Calculated properties

Formula & Space group & Case & Theory & Remark & Result \\
\hline
CaLa2CBi & P4/mmm & neutral C vacancy, 30-atom cell & GGA-PBEsol & - & density of states N(E) averaged over approximately E$_F$ ± 0.4 eV 0.708 states/eV per atom \\
magnesium tantalum boride (MgTa$_3$B$_8$) & P6/mmm & neutral interstitial H atom, supercell size: 48 atoms & GGA-PBEsol & - & density of states N(E) averaged over approximately E$_F$ ± 0.4 eV 0.213 states/eV per atom \\
Y-Pd-Ga-Sn compound Y$_2$Pd$_4$GaSn$_3$ & C222 & Cu substituting for Pd (site 2 of 3), substitution level 1/12 & r²SCAN+SOC & - & density of states N(E) averaged over approximately E$_F$ ± 0.4 eV 0.453 states/eV per atom \\
ordered Ta$_{0.5}$Nb$_{0.5}$C & P31m & neutral Ta vacancy (3-fold site), supercell size: 36 atoms & GGA-PBEsol & - & density of states N(E) averaged over approximately E$_F$ ± 0.4 eV 0.431 states/eV per atom \\
lanthanum yttrium sulfide (La$_3$Y$_5$S$_8$) & R$\bar{3}$m & neutral S vacancy (next to 2 La and 4 Y), supercell size: 32 atoms & r²SCAN+rVV10 & - & density of states N(E) averaged over approximately E$_F$ ± 0.4 eV 0.469 states/eV per atom \\
Np-Al compound NpAl$_2$ & Fd$\bar{3}$m & neutral antisite Np on the Al sublattice, supercell size: 24 atoms & r²SCAN & doubtful: the cells may be in different spin or electronic states, so their differences needn't come from the stated change & density of states N(E) averaged over approximately E$_F$ ± 0.4 eV 0.911 states/eV per atom; spin polarisation in the vicinity of the Fermi level 27.41 %; M$_{tot}$ per cell 31.47 μ_B; largest local spin magnetic moment μ$_{spin}$ 3.937 μ_B \\
La-Pd-In compound LaPd$_4$In$_2$ & I4/mmm & - & r²SCAN & - & density of states N(E) averaged over approximately E$_F$ ± 0.4 eV 0.407 states/eV per atom \\
barium scandium titanium oxide (Ba$_2$ScTiO$_6$) & Fm$\bar{3}$m & neutral interstitial H atom, supercell size: 30 atoms & HSE & - & density of states N(E) averaged over approximately E$_F$ ± 0.4 eV 0.193 states/eV per atom; spin polarisation in the vicinity of the Fermi level -81.67 %; M$_{tot}$ per cell 2 μ_B; largest local spin magnetic moment μ$_{spin}$ 0.319 μ_B \\
La-Pd-Al compound LaPd$_2$Al$_2$ & P4/nmm & Ag substituting for Pd (4-fold site), substitution level 1/16 & r²SCAN & - & density of states N(E) averaged over approximately E$_F$ ± 0.4 eV 0.680 states/eV per atom \\
yttrium iron silicide (YFe$_6$Si$_6$) & P6/mmm & - & BEEF-vdW & - & density of states N(E) averaged over approximately E$_F$ ± 0.4 eV 0.851 states/eV per atom; spin polarisation in the vicinity of the Fermi level -37.88 %; largest local spin magnetic moment μ$_{spin}$ 1.402 μ_B \\
NiAl$_2$O$_4$ (nickel aluminum oxide) & I4$_1$/amd & Mn substituting for Al, substitution level 1/8 & GGA-PBEsol & - & density of states N(E) averaged over approximately E$_F$ ± 0.4 eV 0.441 states/eV per atom; spin polarisation in the vicinity of the Fermi level -99.75 %; M$_{tot}$ per cell 10 μ_B; largest local spin magnetic moment μ$_{spin}$ 2.287 μ_B \\
Fe-Co-Ga compound Fe$_2$CoGa & P4/mmm & Sn substituting for Ga, substitution level 1/8 & GGA-PBEsol & - & density of states N(E) averaged over approximately E$_F$ ± 0.4 eV 0.848 states/eV per atom; spin polarisation in the vicinity of the Fermi level -58.78 %; M$_{tot}$ per cell 47.62 μ_B; largest local spin magnetic moment μ$_{spin}$ 2.448 μ_B \\
Ba-Cu-Al compound BaCu$_2$Al$_3$ & P6/mmm & neutral Cu vacancy, supercell size: 36 atoms & r²SCAN+rVV10 & - & density of states N(E) averaged over approximately E$_F$ ± 0.4 eV 0.369 states/eV per atom \\
Cu3Au-type PtNi$_3$ & - & Rh substituting for Ni, substitution level 1/24 & r²SCAN+rVV10 & - & density of states N(E) averaged over approximately E$_F$ ± 0.4 eV 1.121 states/eV per atom; spin polarisation in the vicinity of the Fermi level -69.53 %; M$_{tot}$ per cell 23.01 μ_B; largest local spin magnetic moment μ$_{spin}$ 0.916 μ_B \\
AuTeH & P$\bar{1}$ & neutral H vacancy, supercell size: 36 atoms & HSE06+D3(BJ) & - & density of states N(E) averaged over approximately E$_F$ ± 0.4 eV 0.136 states/eV per atom \\
Ti-Co-Al compound Ti$_2$CoAl$_3$ & P6$_3$/mmc & Ru substituting for Co, 25% Ru-doped & r²SCAN & - & density of states N(E) averaged over approximately E$_F$ ± 0.4 eV 0.656 states/eV per atom; spin polarisation in the vicinity of the Fermi level 8.92 %; M$_{tot}$ per cell 9.517 μ_B; largest local spin magnetic moment μ$_{spin}$ 0.775 μ_B \\